MoReSi (No. 189) / PET-OMAD-S (machine-learned potential) / compression modulus: 266 GPa
pyrite-type GeN₂ (No. 205) / r2SCAN / static dielectric constant ε0: 15
Al₂SSeTe (No. 8), on the lattice of Ga2SSeTe / HSE06 / calculated smallest valence-to-conduction band gap at the same k-point: 2.134 eV
Mg2BN2Br (C2/c) / HSE06 (remark: without LO-TO splitting) / highest phonon wavenumber at q = 0 (without LO–TO splitting): 1763 cm^-1
YRh₂Al₂ (No. 69) / r2SCAN / unit-cell parameter a: 6.017 Å / unit cell dimension b: 6.020 Å / c-axis lattice parameter: 9.844 Å / mass per unit volume: 6.495 g/cm3 / average nearest-neighbor distance: 2.583 Å / mean interatomic distance between aluminum and its 5 nearest neighbouring atoms: 2.460 Å
PtGeS2Se (C2/m) / r²SCAN+rVV10 / hole conductivity effective mass (directional harmonic mean): 0.874 m_e / arithmetic mean of the Voigt and Reuss shear moduli: 15.08 GPa / Hill-averaged Young's modulus: 38.71 GPa / Poisson's ratio (Voigt–Reuss–Hill average): 0.284
AgInC₄N₄ (No. 215), at 6 GPa / HSE06 / calculated band-gap energy: 5.6 eV
ordered AlP₀.₈Sb₀.₂ (No. 8), on the lattice of Ga5P4Sb / MACE-MPA-0 (machine-learned potential) (remark: without LO-TO splitting) / highest phonon wavenumber at q = 0 (without LO–TO splitting): 416 cm^-1
SrAl₂Si₂O₈ (No. 147) / WC (remark: doubtful: it includes the strain energy of another functional's geometry) / E_form: -3.0 eV atom⁻¹
Ba₃Sr₃P₃ICl₂ (No. 8), -2.4% biaxial strain in the (001) plane / PET-OMat-S (machine-learned potential) / minimum optical phonon frequency ω_min at the Γ point (imaginary modes negative): 54.15 cm^-1
Ti₂Ni₂Pd (No. 12) / PET-OMat-S (machine-learned potential) / compression modulus: 157 GPa
MnBiSbO₆ (No. 149) / PBEsol+DMFT / max. long-lived d moment (PM state): 4.839 μ_B / max. d-shell μ_inst: 4.855 μ_B